Simulation summary

[r²SCAN] Al1 La2 Rh3 in #166: density = 8.857 g/cm³, mean distance to the nearest neighbour = 2.679 Å, lattice constant a = 5.815 Å, lattice constant c = 11.78 Å, mean distance from the La site to its 16 nearest neighbours = 3.260 Å
[GGA-PBEsol] Mg3La2 in C2/m (remark: doubtful: the cells may differ in a second way, such as a distortion that only some of them made, so their differences needn't come from the stated change): density = 4.234 g/cm³, mean distance to the nearest neighbour = 3.253 Å, mean distance from Mg to its 12 nearest neighbours = 3.325 Å
[r²SCAN] In3SnGe2Sb3 in R3: density = 6.619 g/cm³, mean distance to the nearest neighbour = 2.878 Å, lattice constant a = 7.208 Å, lattice constant c = 16.29 Å, mean distance from Sn to its 6 nearest neighbours = 3.030 Å, mean distance from Ge to its 6 nearest neighbours = 2.900 Å
[r²SCAN] Au2ZnSiTe4 in I-4: density = 7.092 g/cm³, mean distance to the nearest neighbour = 2.615 Å, lattice constant a = 6.215 Å, lattice constant c = 12.10 Å, mean distance from the Au site to its 4 nearest neighbours = 2.734 Å
[r²SCAN] Al2 Rh1 in #47: density = 6.190 g/cm³, mean distance to the nearest neighbour = 2.600 Å, lattice constant a = 2.965 Å, lattice constant b = 3.371 Å, lattice constant c = 8.419 Å, mean distance from the Rh site to its 12 nearest neighbours = 2.720 Å
[r²SCAN] Nb3 Pt1 Rh2 in #123: density = 11.90 g/cm³, mean distance to the nearest neighbour = 2.787 Å, lattice constant a = 2.833 Å, lattice constant c = 11.81 Å, mean distance from the Nb site to its 12 nearest neighbours = 2.817 Å
[r²SCAN] Ti2TaSn in Ama2: density = 9.075 g/cm³, mean distance to the nearest neighbour = 2.686 Å, lattice constant a = 5.221 Å, lattice constant b = 7.586 Å, lattice constant c = 7.307 Å, mean distance from the Ta site to its 14 nearest neighbours = 3.043 Å
[r²SCAN] Ge1 Pb1 S4 in #82: density = 4.120 g/cm³, mean distance to the nearest neighbour = 2.267 Å, lattice constant a = 5.841 Å, lattice constant c = 9.643 Å, mean distance from the Pb site to its 4 nearest neighbours = 2.528 Å
[r2SCAN+D3(BJ)] P1 S2 in #4: density = 2.365 g/cm³, mean distance to the nearest neighbour = 2.110 Å, lattice constant a = 7.249 Å, lattice constant b = 9.957 Å, lattice constant c = 7.689 Å, β of the conventional cell = 105.8 °
[r²SCAN] Cu1 Ni1 Si2 Ti1 in #119: density = 5.766 g/cm³, mean distance to the nearest neighbour = 2.367 Å, lattice constant a = 3.588 Å, lattice constant c = 10.12 Å, mean distance from the Ti site to its 16 nearest neighbours = 2.939 Å
[r²SCAN] Bi1 Cd2 O6 Y1 in #146: density = 7.388 g/cm³, mean distance to the nearest neighbour = 2.146 Å, lattice constant a = 5.688 Å, lattice constant c = 14.89 Å, mean distance from the Cd site to its 6 nearest neighbours = 2.363 Å
[r²SCAN] Pt1 Ta1 Ti1 W1 in #99: density = 15.55 g/cm³, mean distance to the nearest neighbour = 2.746 Å, lattice constant a = 3.235 Å, lattice constant c = 6.203 Å, mean distance from the Pt site to its 8 nearest neighbours = 2.786 Å
[GGA-PBEsol] Zr2Si3C5 in Imm2: density = 4.766 g/cm³, mean distance to the nearest neighbour = 1.944 Å, lattice constant a = 3.270 Å, lattice constant b = 19.21 Å, lattice constant c = 3.625 Å, mean distance from the Zr site to its 4 nearest neighbours = 2.294 Å
[HSE] Ag1 Al2 Li1 Se2 Te2 in #5: density = 4.513 g/cm³, mean distance to the nearest neighbour = 2.522 Å, lattice constant a = 13.98 Å, lattice constant b = 5.758 Å, lattice constant c = 5.815 Å, β of the conventional cell = 113.9 °
[r²SCAN] Hf3 Sn8 Ti1 in #89: density = 8.412 g/cm³, mean distance to the nearest neighbour = 2.936 Å, lattice constant a = 7.100 Å, lattice constant c = 6.003 Å, mean distance from Hf to its 10 nearest neighbours = 2.988 Å, mean distance from Ti to its 10 nearest neighbours = 2.937 Å
[r²SCAN] YAgNi in Imma: density = 7.783 g/cm³, mean distance to the nearest neighbour = 2.764 Å, lattice constant a = 5.369 Å, lattice constant b = 5.545 Å, lattice constant c = 7.322 Å, mean distance from the Ag site to its 12 nearest neighbours = 2.919 Å
[r²SCAN] Rh2 Sc1 Zr1 in #123: density = 8.270 g/cm³, mean distance to the nearest neighbour = 2.814 Å, lattice constant a = 3.231 Å, lattice constant c = 6.579 Å, mean distance from the Rh site to its 8 nearest neighbours = 2.815 Å
[r²SCAN] C1 Ti6 in #65: density = 4.557 g/cm³, mean distance to the nearest neighbour = 2.196 Å, lattice constant a = 4.447 Å, lattice constant b = 8.360 Å, lattice constant c = 5.865 Å, mean distance from the C site to its 6 nearest neighbours = 2.103 Å
[r²SCAN] C1 La1 Mo2 Sn2 in #123: density = 8.255 g/cm³, mean distance to the nearest neighbour = 2.521 Å, lattice constant a = 4.351 Å, lattice constant c = 6.166 Å, mean distance from the Sn site to its 5 nearest neighbours = 2.761 Å
[r²SCAN] Ti3TaC in Pm-3m: density = 7.460 g/cm³, mean distance to the nearest neighbour = 2.282 Å, lattice constant a = 4.216 Å, mean distance from the C site to its 6 nearest neighbours = 2.108 Å
[r²SCAN] Cu1 Mg1 Sc1 Sn1 in #216: density = 5.452 g/cm³, mean distance to the nearest neighbour = 2.919 Å, lattice constant a = 6.742 Å, mean distance from the Cu site to its 8 nearest neighbours = 2.919 Å
[r²SCAN] Ir1 Mn1 V1 in #194: density = 13.19 g/cm³, mean distance to the nearest neighbour = 2.438 Å, lattice constant a = 4.075 Å, lattice constant c = 5.220 Å, mean distance from the Mn site to its 11 nearest neighbours = 2.584 Å
[r²SCAN] As4 Ca3 Cd2 in #12: density = 4.915 g/cm³, mean distance to the nearest neighbour = 2.755 Å, lattice constant a = 15.68 Å, lattice constant b = 4.347 Å, lattice constant c = 6.945 Å, β of the conventional cell = 113.0 °
[r²SCAN] Ge2 Hf1 O8 Pb1 in #47: density = 8.101 g/cm³, mean distance to the nearest neighbour = 1.936 Å, lattice constant a = 3.084 Å, lattice constant b = 6.551 Å, lattice constant c = 6.685 Å, mean distance from the Pb site to its 6 nearest neighbours = 2.123 Å